Simulation summary

Crystal & Case & Functional & Remark & d_TS(Ru–C) of the bond cleaved in the reaction [Å] & TS imaginary frequency (lower bound) [cm-1] \\
\hline
bare tetragonal W2N(001), of the β-Mo2N type & reaction Ru(tmm)(CO)3 → Ru(tmm)(CO)2* + CO* (Ru(tmm)(CO)3 = tricarbonyl(trimethylenemethane)ruthenium), 1.46 nm² cell & r2SCAN+rVV10 & an unconfirmed saddle; the saddle may be that of another motion; the slab has a lower form & 3.26 & 18 \\